First-principles data

Crystal, Space group, System, Method, Remark, Result
CH2NCH2 adsorbed on Ir(111), -, -, rev-vdW-DF2, this method missed its lab check, "formation energy relative to CH4(g), NH3(g) and H2(g) 1.81 eV"
gaseous AlH2(CH3CH(CH3)O), -, 10 Pa in 100 Pa N2, unimolecular rate theory on ωB97M(2)//PBE0-D3(BJ), the same calculation in ωB97M-V missed its lab check on main-group rates, "log10 of the upper limit to the total single-step unimolecular decomposition rate in s⁻¹ at 100 °C -8.1; log10 of the upper limit to the total single-step unimolecular decomposition rate in s⁻¹ at 200 °C -2.6; log10 of the upper limit to the total single-step unimolecular decomposition rate in s⁻¹ at 300 °C 0.7; log10 of the upper limit to the total single-step unimolecular decomposition rate in s⁻¹ at 400 °C 2.6; conservative (lower-bound) decomposition temperature, total one-step unimolecular rate of 0.01 s⁻¹ 215 °C"
the gas-phase reaction [ZnH(OMe)]2 → 2 ZnH(OMe), -, -, PBE0-D3(BJ), not checked against measurements, dissociation enthalpy (T = 298 K) 160.8 kJ/mol; ΔS of reaction at T = 298 K and p = 1 bar 149 J/(mol K)
dissociative attachment process e + BHFCl → Cl⁻ + BHF in the gas phase, -, -, r2SCAN-D4//ωB97X-D3(BJ), not checked against measurements, thermochemical threshold at 0 K 1.65 eV
Al2Ru3B2, Cmmm, "r2SCAN-relaxed structure, c < a < b", r2SCAN+SOC + Boltzmann transport with a constant mean free path, the same calculation in r2SCAN missed its lab check, apparent carrier conc. n_Hall at 295 K (from magnitude of avg. RH) 13.5 ×10²² cm⁻³; Hall mobility at 295 K divided by the mean free path in nm 0.313 cm2/V·s
Al(N(CH3)2)(CH3)2 adsorbed on Mo(321), -, -, optB88-vdW//rev-vdW-DF2, "the same calculation in rev-vdW-DF2 missed its lab check; some starts fell apart, so it may be short-lived", "adsorption energy E_ads (negative = bound) -2.97 eV; formation energy taking Al(s), CH4(g), NH3(g) and H2(g) as the reference states -0.37 eV"
amorphous In2O3, -, "O atom (bonded to 4 In; 2.81 Å from the defect) at an O vacancy holding one H (charge +1; as H on metal; the missing O was bonded to 4 In; nearest metals In at 2.2 Å, In at 2.2 Å, In at 2.4 Å, In at 2.6 Å and In at 3.6 Å)", DFT (r2SCAN), such values missed their lab check; a learned potential made the glass; includes a lasting rearrangement of the glass, C_Q (e²qQ/h) of ¹⁷O -1.81 MHz; asymmetry parameter of the nuclear quadrupole interaction 0.31
hydrogenated amorphous silicon nitride (SiN:H) with 20% H (modelled as Si44N62H26), -, "reaction Si-H + NH3 → Si-NH2 + H2 of one molecule with one Si-H bond, at one 1.48 Å bond picked for a low transition state, with the attacked Si bonded to H at 1.48, N at 1.78, N at 1.81 and N at 1.82 Å, and the leaving H to 1 Si", r2SCAN on r2SCAN+rVV10 geometries, not checked against measurements; the glass is a bond-switching model, relative energy ΔE of the reactant complex (free gas + empty glass = 0) -0.41 eV
InGaZnO4 in the amorphous state, -, "Ga atom (bonded to 4 O; 3.39 Å from the defect) at interstitial H (charge -1; as a hydroxyl; nearest metals Ga at 2.6 Å, Zn at 2.6 Å, Zn at 2.7 Å, In at 3.0 Å and Ga at 3.2 Å)", DFT (r2SCAN), "such values missed their lab check; a learned potential made the glass; it may ionize in a larger cell; metals trap two of the electrons, and in HSE06 such forms are almost never as stable as charge +1; includes a lasting rearrangement of the glass", ⁷¹Ga C_Q 13.4 MHz; asymmetry parameter of the nuclear quadrupole interaction 0.51
clean (110) facet of W, -, "butyl(dimethylamino)dimethylsilane adsorbed, 1.13 nm² supercell", rev-vdW-DF2//r2SCAN+rVV10, this method missed its lab check on desorption; crowded by its periodic images, molecular adsorption energy (negative if bound) -1.41 eV
wurtzite GaN with La on 33.3% of the cation sites, -, "(0001) film at +2% biaxial strain, one quasi-random Ga32La16N48 cell", r2SCAN+rVV10, -, calculated density 6.178 g/cm³; effective IR-active phonon frequency for E ⊥ c 353 cm-1; effective polar-mode frequency along the c-axis 318 cm-1
atomic Rh adsorbed on Rh(111) precovered with 3.0 PF3 per nm², -, surface cell area 1.01 nm², rev-vdW-DF2, -, shortest bond from adsorbate Rh to surface Rh 2.43 Å